When Ti2HfNi in P4/mmm is calculated with hybrid DFT (HSE06), the elastic Debye temperature is 350.4 K.
We ran hybrid DFT (HSE06) on tetragonal sodium silver chloride (NaAg₂Cl₃) in I4/mmm, No. 139 and found that its elastic Debye temperature is 188.9 K.
We ran hybrid DFT (HSE06) on monoclinic K₆H₄IBr in C2/m, No. 12 and found that its elastic Debye temperature is 206.0 K.
We ran DFT (PBEsol) on tetragonal Cu-Pt-Zn compound CuPt₂Zn in I4̄m2, No. 119 and found that its elastic Debye temperature is 235.6 K.
We ran MACE-MPA-0 (machine-learned potential) on monoclinic ordered In₀.₂₅Ga₀.₇₅P₀.₅Sb₀.₅ in C2, No. 5 and found that its elastic Debye temperature is 274.9 K.
When hexagonal niobium iridium germanide (NbIrGe) in P6̄m2, No. 187 is calculated with DFT (PBEsol), the elastic Debye temperature is 383.8 K.
When orthorhombic Ba₃CaBiTe₂Br in Immm, No. 71 is calculated with PET-OMat-S (machine-learned potential), the elastic Debye temperature is 165.2 K.
We ran hybrid DFT (HSE06) on SrGdO4 in Cm and found that its elastic Debye temperature is 280.7 K.
We ran DFT (PBEsol) on monoclinic scandium niobium oxide (ScNbO₄) in C2/c, No. 15 and found that its elastic Debye temperature is 504.8 K.
When rhombohedral HgCd₂S₂Se in R3m, No. 160 is calculated with HISS+SOC, the elastic Debye temperature is 201.2 K.
We ran DFT (PBEsol) on orthorhombic ordered TiPTe₀.₅Se₀.₅ in Imm2, No. 44 and found that its elastic Debye temperature is 501.3 K.
When monoclinic Ir-Al compound Ir₃Al₅ in P2/m, No. 10 is calculated with hybrid DFT (HSE06), the elastic Debye temperature is 324.6 K.
When Sr2Ag2SeTeF2 in P4mm is calculated with DFT (PBEsol), the elastic Debye temperature is 246.5 K.
We ran DFT (PBEsol) on Li5VO5 in C2/m and found that its elastic Debye temperature is 796.1 K.
We ran DFT (PBEsol) on rhombohedral lanthanum lead tin oxide (La₂PbSnO₆) in R3̄, No. 148 and found that its elastic Debye temperature is 314.1 K.
When orthorhombic TaVNb₂W₂C₆ in Amm2, No. 38 is calculated with MACE-MPA-0 (machine-learned potential), the elastic Debye temperature is 577.5 K.
We ran DFT (PBEsol) on AuBO2 in Cc and found that its elastic Debye temperature is 192.7 K.
When HfVAl2 in P4/mmm is calculated with DFT (PBEsol), the elastic Debye temperature is 414.8 K.
We ran HSE12s on tetragonal Zr-Ir-Pt compound ZrIr₂Pt in P4/mmm, No. 123 and found that its elastic Debye temperature is 421.9 K.
When orthorhombic ordered Zn₀.₅Hg₀.₅Se₀.₂₅Te₀.₇₅ in Pmm2, No. 25 is calculated with Stillinger-Weber (force field), the elastic Debye temperature is 173.1 K.
We ran GAM on Na2TlNbO4 in I-42m and found that its elastic Debye temperature is 201.9 K.
We ran DFT (PBEsol) on monoclinic Cd₆S₃Se₂Te in C2/m, No. 12 and found that its elastic Debye temperature is 257.7 K.
We ran DFT (PBEsol) on rhombohedral hafnium tin nitride (Hf₂SnN) in R3̄m, No. 166 and found that its elastic Debye temperature is 258.9 K.
When tetragonal Hf-In-Ga compound HfIn₂Ga in I4̄m2, No. 119 is calculated with hybrid DFT (HSE06), the elastic Debye temperature is 275.6 K.